Q: What does r²SCAN give for MoRh (No. 123)?
A: The density of states N(E) averaged over approximately EF ± 0.4 eV is 0.590 states/eV per atom and the highest Gamma-point phonon wavenumber of the calculated cell is 236.3 cm^-1.

Q: What does r²SCAN give for FeNi2S4 (C2/m) (remark: doubtful)?
A: The density of states N(E) averaged over approximately EF ± 0.2 eV is 0.409 states/eV per atom, the spin polarization P close to the Fermi level is -60.34 % and the maximum site-projected spin moment is 3.396 μB.